| compound | space group | system | theory | remark | result |
|---|---|---|---|---|---|
| TaC | Fm$\bar{3}$m | F at a vacancy trap on the Ta sublattice | PBEsol on rescaled r2SCAN geometries | not checked against measurements | log10 of the vacancies per host atom needed to trap half of the F (100 °C) -48.3; log10 of the vacancies per host atom needed to trap half of the F (400 °C) -27.1; log10 of the vacancies per host atom needed to trap half of the F (800 °C) -17.2 |
| native molybdenum oxide, modeled as amorphous MoO$_3$ with 4.1 OH groups per nm², compared with amorphous SiO$_2$ with 4.1 OH groups per nm² | - | initial uptake of tetrakis(ethylmethylamido)hafnium with no inhibitor, partial pressure of the precursor: 10 Pa | transition-state theory on r2SCAN+rVV10 (no better than guessing on published processes) | this method missed its lab check on sticking probabilities; first steps on ideal surfaces, not a film's selectivity; one patch of a glass that a learned potential made; the slab has a lower form; this approach missed its lab check on selectivity; uptake on SiO2 may be too high; uptake on oxidised Mo may be too high | log10 of the uptake rate on oxidised Mo over that on SiO2 (150 °C) 0.0; log10 of the uptake rate on oxidised Mo over that on SiO2 (250 °C) 0.0; log10 of the uptake rate on oxidised Mo over that on SiO2 (350 °C) 0.0 |
| Si | - | $\mathrm{Si_{i}}$–$\mathrm{B_{Si}}$ pair, charge 0, spin 1/2, about Cs symmetry, nucleus: Si with 1 B at 2.02 Å and 3 Si at 2.35 to 2.38 Å, 2.02 Å from the atom with the most spin | r2SCAN on HSE06 geometries | this charge is never the stable one; the isotropic part lacks core polarization | isotropic ²⁹Si hyperfine coupling a -18.5 MHz; axial ²⁹Si hyperfine coupling b (A∥ = a + 2b) -0.66 MHz |
| (0001) surface of β-Si$_3$N$_4$ with 6.0 OH and 6.0 NH groups per square nanometre | - | reaction Mo(CO)6 → Mo(CO)5* + CO, slab cell with a surface area of 1.50 nm² | r2SCAN+rVV10 | this method missed its lab check on barriers; the slab has a lower form | activation barrier (from the adsorbed state) 1.50 eV; transition-state energy (relative to the separated reactants) 0.86 eV |
| amorphous mixed oxide of indium, gallium and zinc in the atomic proportions 4:1:1 | - | H atom (neighbours In at 1.80 Å (which has 4 O), In at 2.03 Å (4 O); nearest O at 2.66 and 2.68 Å) at an O vacancy holding one H (charge +1; as H on metal; the missing O was bonded to 4 In; nearest metals In at 2.0 Å, In at 2.1 Å, In at 2.2 Å, In at 2.8 Å and In at 3.7 Å) | LAK on r2SCAN geometries | such values missed their lab check, which had only other elements; a learned potential made the glass | quadrupole coupling C_Q of ²H 0.053 MHz; field-gradient asymmetry η 0.38 |
| amorphous InGaZnO4 | - | O atom (bonded to 2 In, 1 Ga and 1 Zn; 2.01 Å from the defect) at interstitial H (charge +1; as a hydroxyl; nearest metals Zn at 2.2 Å, In at 2.5 Å, In at 2.6 Å, Ga at 2.6 Å and In at 2.7 Å) | LAK on r2SCAN geometries | such values missed their lab check; a learned potential made the glass | quadrupole coupling C_Q of ¹⁷O 4.13 MHz |
| (2×2)-O_fcc/Ir(111) at θ_O = 0.25 | - | Co atom (in C10H10Co2O4; bonded to 3 C and Co, and to 4 Ir of the surface) of reacted dicobalt hexacarbonyl tert-butylacetylene (split into C10H10Co2O4 (on Ir), CO (on Ir and O) and CO2 (with O from the slab, with no bond to the surface)), coverage = 0.98/nm2 | PBEsol ΔSCF on r2SCAN+rVV10 geometries | not checked against measurements; other products may be lower; less sure for a transition metal in a compound | core-level Co 2p3/2 binding-energy shift (relative to Co bonded to 5 C and Co in gaseous CCTBA, after adding the adsorbate-free surface's work function) -2.18 eV |
| (100) facet of LiF | - | reaction Li* + F* + CO(g) → Li vacancy + LiF(CO)(g) at a top Li atom (originally bonded to 5 F), A = 1.18 nm² per surface cell | r2SCAN+rVV10 | not checked against measurements | overall reaction energy per atom removed 3.78 eV |
| CH$_2$CCH adsorbed on the Cu(111) surface | - | - | optB88-vdW//rev-vdW-DF2 | the same calculation in rev-vdW-DF2 missed its lab check | formation energy (against CH4(g) and H2(g)) 4.47 eV |
| Ni(tmeda)Cl2 adsorbed on Ni-terminated δ-Ni2Si(100) (axes b < a < c) | - | tmeda: tetramethylethylenediamine | RPBE//rev-vdW-DF2 | the same calculation in rev-vdW-DF2 missed its lab check on binding energies; may be bound too weakly, as this method favours another spin | harmonic free energy of adsorption at 10 Pa (200 °C) 0.51 eV; harmonic free energy of adsorption at 10 Pa (300 °C) 0.79 eV; harmonic free energy of adsorption at 10 Pa (400 °C) 1.06 eV |
| free-standing (0001) film of 4 cation layers cut from layered hexagonal (P63/mmc) ZnO | - | 3.4 x 3.4 x 4.4 Å reference cell for hkl, uncovered surfaces | one-shot HSE06 on r2SCAN+rVV10 orbitals and geometries | not checked against measurements | surface energy (mean of both faces) 0.38 J/m²; energy relative to the bulk wurtzite (P63mc) phase 249.1 meV per cation; energy of the crystal that it was cut from relative to the bulk wurtzite (P63mc) phase 130.2 meV per cation |
| isolated system of one neutral nickel atom and one neutral antimony atom | - | pair potential normalized to the Coulomb repulsion of the bare nuclei, lowest electronic state obtained | scalar-relativistic r2SCAN | not checked against measurements | screening function (1.3 Å apart) 0.00238; screening function (1.4 Å apart) 0.00158; screening function (1.5 Å apart) 0.00102; screening function (1.6 Å apart) 0.000610; screening function (1.8 Å apart) 0.000119; screening function (2 Å apart) -0.000104 |